When an O atom (bonded to 3 In; 3.78 Å from the defect) at an O vacancy (charge +2; the missing O was bonded to 4 In; nearest metals In at 2.4 Å, In at 2.4 Å, In at 2.5 Å, In at 2.6 Å and Zn at 3.7 Å) in amorphous ternary oxide containing indium and zinc in a mole ratio of 5 to 1 is calculated with r2SCAN meta-GGA (remark: not checked against measurements; a learned potential made the glass; without the cell's charged background, about 0.2 eV higher per unit of positive charge; with the core hole its sign may differ), the O 1s BE shift (initial state only) vs. mean O BE of the defect-free film is -0.24 eV and the initial-state O 1s core-level binding energy shift relative to the same atom in the defect-free structure is 0.21 eV. When the reaction O-H* + O-Ti(NMe2)3* → (O)2Ti(NMe2)2* + HNMe2 (later ligand exchange; following O-H* + Ti(NMe2)4 → O-Ti(NMe2)3* + HNMe2; the grafted Ti is bonded to one O and one OH of the surface) on hydroxylated hexagonal La2O3(0001) surface with 10.0 OH/nm² (1.20 nm² surface cell) is calculated with RPBE//r2SCAN+rVV10 (remark: not checked against measurements; includes a rearrangement after desorption; other bonds change too), the ΔE_des of the gaseous product is -1.07 eV. We ran B3LYP-D4/C-PCM on the fourth transition state in the aqueous cleavage of the Si-O bond of SiF3-OAl(OH)3⁻ (a cluster model of a silicate of Al) by HF2⁻ (3 further explicit waters, etchant at 1 mol/L, associative path; at this point: Si-O breaks) (remark: continuum solvation is poor at so high a charge) and found that its d(Si–O) for the bond to the leaving group is 2.850 Å and its imaginary frequency (absolute value) is 82 cm⁻¹. We ran GGA-PBEsol on the band of the Ge-O stretch of OH bonded to Ge (4 modes per cell) at the reacting site before the step O-H* + SiMe3(NMe2) → O-SiMe3* + HNMe2 on (OH + H)/Ge(100)-(2×1) with one pair on every dimer and all pairs oriented alike along the row (cell area 1.3 nm²) and found that its harmonic vibrational frequency (intensity-weighted average) is 640 cm⁻¹. When In at the (20-21)[1-210] symmetric tilt grain boundary in hcp Ru (substituting on the most compressed Ru site, one solute atom per 0.72 nm²) is calculated with r2SCAN meta-GGA (remark: this method missed its lab check), the segregation energy ΔE_seg from a bulk Ru substitutional site (negative if bound) is -0.05 eV. When perovskite SrZrO3 with 1 Mg_Zr and 2 Ta_Zr substitutions in 8 formula units (most favorable arrangement found, cell and ions relaxed, space group P-1, referred to pseudo-cubic axes a ≤ b ≤ c) is calculated with r2SCAN+rVV10 (remark: this method missed its lab check), the soft-mode frequency (E ∥ a) is 164 cm⁻¹, the soft-mode frequency (E ∥ b) is 145 cm⁻¹, the frequency of the soft mode polarized along c is 139 cm⁻¹, the fraction of the a-axis ionic permittivity due to the soft mode is 0.13, the ratio of the soft-mode dielectric strength to the ionic permittivity along b is 0.16 and the fraction of the c-axis ionic permittivity due to the soft mode is 0.15. When an ordered monolayer of the thiol C6HF5S (R-SH → RS* + ½ H2, R = pentafluorophenyl) on bare TiN(100) (3.2 molecules per nm², 2 per cell) is calculated with rev-vdW-DF2 (remark: not checked against measurements), the energy change per molecule on reaction of the gas with the uncoated surface (negative if energy is released) is -1.64 eV, the ΔE_rxn per unit area (vs uncoated surface + gas, negative if exothermic) is -5.2 eV/nm² and the Φ_bare is 3.18 eV. When the reaction Zr-O-H* + Zr(NMe2)4 → Zr-O-Zr(NMe2)3* + HNMe2 (next cycle's ligand exchange; following O-H* + ZrCl4 → O-ZrCl3* + HCl and then O-ZrCl3* + H2O → O-ZrCl2(OH)* + HCl and then O-ZrCl2(OH)* + H2O → O-ZrCl(OH)2* + HCl and then O-ZrCl(OH)2* + H2O → O-Zr(OH)3* + HCl; the grafted Zr is bonded to one O and one OH of the surface) on SiO2(101) (α-cristobalite, 4.9 single silanols/nm²) (1.63 nm² supercell) is calculated with r2SCAN+rVV10, the new Zr-O bond length in the product is 2.42 Å. When the reaction Ti(N(CH3)2)3Cp(g) + 2 SiHCl3(g) + 8 H2(g) → TiSi2(s) + 3 HCN(g) + 8 CH4(g) + 6 HCl(g) is calculated with ωB97M-V with measured sublimation enthalpies and rev-vdW-DF2's formation energy of the solid (remark: this method missed its lab check), the Δ_rH(298 K) is 1.74 eV. When anatase TiO2 (I41/amd) with Ta on 3.12% of the Ti sites (9.1×10²⁰ cm⁻³) (periodic array of neutral dopants, at the undoped r2SCAN lattice, no spin-orbit coupling) is calculated with LAK on r2SCAN geometries (remark: the same calculation in HSE06 missed its lab check), the rigid-band optical mass m*_opt along c of the undoped crystal at matched electron density is 6.08 m_e and the optical effective mass for E ⊥ c (pure host, rigid bands, equal electron count) is 0.635 m_e. We ran HSE06 (partly with r2SCAN force constants) + T-matrix on Ga-site Gd (Gd_Ga) in gallium arsenide (GaAs) (neutral charge state) (remark: not checked against measurements; from a small supercell, whose images affect the defect strongly) and found that its f_res,min from the phonon scattering phase shifts, sharp or broad resonance is 1.3 THz. We ran ωB97M-V//ωB97X-D3(BJ) on the gas-phase dissociative ionization e⁻ + Zr(vinyl)(NMe2)3 → Zr(NMe2)3 + C2H3⁺ + 2 e⁻ (remark: not checked against measurements) and found that its thermochemical onset at 0 K is 12.06 eV. We ran HSE06 (partly with r2SCAN force constants) + T-matrix and Boltzmann transport on interstitial Na in zinc-blende InP (F-43m) (charge +1, no free-carrier scattering) (remark: the same calculation in r2SCAN missed its lab check on dopants that give free carriers; the defect's scattering is probably a little low) and found that its defect density threshold for 10% suppression of κ_ph at T = 300 K is 8.3e+18 cm⁻³ and its defect density threshold for 50% suppression of κ_ph at T = 300 K is 1.2e+20 cm⁻³. When Ti-site Co (Co_Ti) in antiferrodistortive strontium titanate (charge 0, spin 1/2, about C1 symmetry, nucleus: O with 1 Co at 1.91 Å, 1 Ti at 1.98 Å and 4 Sr at 2.66 to 2.77 Å, 1.91 Å from the atom with the most spin) is calculated with DD-PBE0 on HSE06 geometries (remark: some of the distortion may be the host's own), the isotropic part of the ¹⁷O hyperfine tensor is 0.29 MHz, the anisotropic ¹⁷O hyperfine coupling constant b (A∥ = a + 2b) is 5.06 MHz, the ¹⁷O C_Q is -6.34 MHz and the integrated spin magnetization in the atom's Voronoi volume is -0.037 electrons. When Se-for-anion substituted Pca21 ZrO2, 6.25% of the anion sites (mechanically free Zr32O60Se4 cell, single-domain switching by way of Pbcm, oxygen traversing the cation layers) is calculated with DFT-LDA (remark: the same calculation in r2SCAN+rVV10 missed its lab check; real films switch at far lower fields), the intrinsic coercive field from the maximum slope of the switching path, forward is 11.2 MV/cm and the theoretical intrinsic coercivity from the steepest slope of the polarization-reversal path, backward is 11.3 MV/cm. We ran DD-PBE0 on HSE06 geometries on an Al–Al defect pair (Al_Ge–Al_Ge) in argutite (germanium dioxide) (charge -1, spin 1/2, about Cs symmetry, nucleus: Ge with 6 O at 1.84 to 1.97 Å, 1.97 Å from the atom with the most spin) (remark: the isotropic part lacks core polarization) and found that its isotropic ⁷³Ge hyperfine constant is 7.99 MHz and its ⁷³Ge anisotropic hf coupling A_aniso (A∥ = A_iso + 2A_aniso) is 0.31 MHz.